Computed values

[RPBE on rescaled PBEsol geometries] Cu (Fm-3m), step along [1-10] on the (110) surface, unreconstructed, one layer high, from the vicinal (7 7 -1) surface with terraces 12.5 Å wide (remark: the same calculation in r2SCAN+rVV10 missed its lab check; not converged with the slab's thickness or the k-mesh): energy to form one repeat length of step edge = 0 meV, step line energy = -0.1 meV/Å
[DFT-PBEsol] TiN (Fm-3m), close-packed B-type step (triangular microfacet) on the Ti-terminated (111) surface, unreconstructed, one layer high, from the vicinal (221) surface with terraces 8.6 Å wide, second lowest-energy edge termination in PBEsol at midway chemical potentials, whose least coordinated atom is Ti with 2 neighbours, with 0.33 fewer N atoms per period than the crystal and its terraces would have (remark: the same calculation in r2SCAN+rVV10 missed its lab check; the unreconstructed terrace may be unstable against steps): ledge energy per edge period with μ at the mean of its pure-element bounds = 830 meV, step formation energy β per unit length (chemical potentials halfway between the elemental limits) = 278.8 meV/Å, step energy per repeat unit under Ti-rich conditions (Δμ_Ti = 0 relative to elemental Ti) = 182 meV, step energy per repeat unit under N-rich conditions (Δμ_N = 0 relative to elemental N) = 1478 meV